Computed values

formula; case; theory; remark; result
unsupported 8-cation-layer (011) slab cleaved from ferroelectric o-HfO2 (Pca21); polar axis c, with 3 × (O replaced by 2 F) on each face per 37 Å² cell; one-shot HSE06 on r2SCAN+rVV10 orbitals and geometries; "not checked against measurements; includes the effect of the field from its faces' net charge"; "surface excess energy per unit area, averaged over the top and bottom surfaces and referenced to the crystal and free HF and H2O at 0 K -0.648 J/m²; energy with respect to the bulk monoclinic (P21/c) phase and isolated HF and H2O molecules at 0 K -115.8 meV per cation"
unsupported 5-cation-layer (111) slab cleaved from ferroelectric o-ZrO2 (Pca21); polar axis c, with 1 × (3 O replaced by 2 N) on each face per 46 Å² cell; LDA on r2SCAN+rVV10 geometries; "not checked against measurements; includes the effect of the field from its faces' net charge; it may have no barrier to the lower form; only metastable"; "surface excess energy per unit area, averaged over the top and bottom surfaces and referenced to the crystal and free NH3 and H2O at 0 K 3.332 J/m²; energy with respect to the bulk monoclinic (P21/c) phase and isolated NH3 and H2O molecules at 0 K 991.8 meV per cation; reaction energy per 3 O replaced by 2 N in the bare film, consuming NH3 and releasing H2O (negative if favorable) 5.136 eV"
a free-standing (101) film of 8 cation layers cut from polar orthorhombic (Pca21) Hf0.5Zr0.5O2; polar axis c, Hf and Zr in alternate planes, with 3 × (O replaced by NH) on each face per 37 Å² cell; r2SCAN+rVV10; "not checked against measurements; includes the effect of the field from its faces' net charge; it may have no barrier to the lower form; only metastable"; "surface excess energy per unit area, averaged over the top and bottom surfaces and referenced to the crystal and free NH3 and H2O at 0 K 3.711 J/m²; energy with respect to the bulk monoclinic (P21/c) phase and isolated NH3 and H2O molecules at 0 K 1104.2 meV per cation; ΔE per O → NH substitution vs. the bare slab (NH3 in, H2O out, negative if favorable) 1.152 eV; relative energy (vs. this slab's lowest-energy structure found) 76 meV per cation"